First-principles data

Within r2SCAN+rVV10, CuTeSe₃ (space group P1̄, triclinic) is found to have a number of electrons in occupied 3d states per Cu atom of 9.6, a DOS-weighted average of E − E_F over occupied Cu 3d states of -2.88 eV, a number of electrons in occupied 5s states per Te atom of 1.9, a DOS-weighted average of E − E_F over occupied Te 5s states of -12.01 eV, a number of electrons in occupied 5p states per Te atom of 3.5 and a DOS-weighted average of E − E_F over occupied Te 5p states of -4.23 eV.

NiFe3V2(PO4)6 (space group P1) was studied in r2SCAN+U, where its number of electrons in occupied 3d states per Ni atom equals 8.2, its Ni 3d-band center vs. VBM (occupied states) equals -2.27 eV, its number of electrons in occupied 3d states per Fe atom equals 5.6, its Fe 3d-band center vs. VBM (occupied states) equals -6.01 eV, its number of electrons in occupied 3d states per V atom equals 3.0 and its V 3d-band center vs. VBM (occupied states) equals -2.67 eV.

Within r²SCAN, AgSbOSe (space group P4/nmm) is found to have a number of electrons in occupied 4d states per Ag atom of 9.8, an Ag 4d-band center vs. VBM (occupied states) of -4.20 eV, a number of electrons in occupied 5s states per Sb atom of 1.8, a Sb 5s-band center vs. VBM (occupied states) of -8.12 eV, a number of electrons in occupied 5p states per Sb atom of 1.6 and a Sb 5p-band center vs. VBM (occupied states) of -4.93 eV.

Within r2SCAN+rVV10, C₁₆H₁₃BF₂O₃ (space group P1̄, triclinic) is found to have a number of electrons in occupied 2p states per C atom of 2.8, a C 2p-band center vs. VBM (occupied states) of -5.01 eV, a number of electrons in occupied 1s states per H atom of 0.7, a H 1s-band center vs. VBM (occupied states) of -5.83 eV, a number of electrons in occupied 2p states per B atom of 0.9 and a B 2p-band center vs. VBM (occupied states) of -7.63 eV.

EuNiB₃O₇ (space group Cmme, orthorhombic) was studied in r2SCAN+U, where its number of electrons in occupied 5d states per Eu atom equals 1.0, its DOS-weighted average of E − E_F over occupied Eu 5d states equals -4.09 eV, its number of electrons in occupied 4f states per Eu atom equals 6.4, its DOS-weighted average of E − E_F over occupied Eu 4f states equals -1.04 eV, its number of electrons in occupied 3d states per Ni atom equals 8.2 and its DOS-weighted average of E − E_F over occupied Ni 3d states equals -2.92 eV.

Within r²SCAN, BaCoSn₃ (space group I4mm, tetragonal) is found to have a number of electrons in occupied 5p states per Ba atom of 5.9, a DOS-weighted average of E − E_F over occupied Ba 5p states of -13.53 eV, a number of electrons in occupied 3d states per Co atom of 8.1, a DOS-weighted average of E − E_F over occupied Co 3d states of -1.35 eV, a number of electrons in occupied 5s states per Sn atom of 1.6 and a DOS-weighted average of E − E_F over occupied Sn 5s states of -7.11 eV.

Within r²SCAN, Y₃Ru₂Ga₃ (space group Cmcm, orthorhombic) is found to have a number of electrons in occupied 4d states per Y atom of 2.0, a DOS-weighted average of E − E_F over occupied Y 4d states of -2.07 eV, a number of electrons in occupied 4d states per Ru atom of 7.5, a DOS-weighted average of E − E_F over occupied Ru 4d states of -1.95 eV, a number of electrons in occupied 4s states per Ga atom of 1.1 and a DOS-weighted average of E − E_F over occupied Ga 4s states of -6.69 eV.

Hf₂Ti₄Ga₃N₃ (space group C2/c, monoclinic) was studied in r²SCAN, where its number of electrons in occupied 4p states per Ga atom equals 2.3, its DOS-weighted average of E − E_F over occupied Ga 4p states equals -3.18 eV, its number of electrons in occupied 2p states per N atom equals 4.1 and its DOS-weighted average of E − E_F over occupied N 2p states equals -5.69 eV.

PrCo₂Ga (space group P2/m, monoclinic) was studied in r²SCAN, where its number of electrons in occupied 4p states per Ga atom equals 2.5 and its DOS-weighted average of E − E_F over occupied Ga 4p states equals -3.00 eV.

Within r²SCAN, SrCaLa₂Ir (space group P4/mmm, tetragonal) is found to have a number of electrons in occupied 5d states per La atom of 2.3, a DOS-weighted average of E − E_F over occupied La 5d states of -1.68 eV, a number of electrons in occupied 4f states per La atom of 0.2, a DOS-weighted average of E − E_F over occupied La 4f states of -1.97 eV, a number of electrons in occupied 5d states per Ir atom of 8.1 and a DOS-weighted average of E − E_F over occupied Ir 5d states of -2.78 eV.

NaYbAsS₄ (space group Ama2, orthorhombic) was studied in r²SCAN, where its number of electrons in occupied 3p states per S atom equals 4.6 and its S 3p-band center vs. VBM (occupied states) equals -3.86 eV.

Within r2SCAN+U, CuRhTeO₆ (space group C2/c, monoclinic) is found to have a number of electrons in occupied 5p states per Te atom of 1.2, a DOS-weighted average of E − E_F over occupied Te 5p states of -6.45 eV, a number of electrons in occupied 2p states per O atom of 4.9 and a DOS-weighted average of E − E_F over occupied O 2p states of -3.79 eV.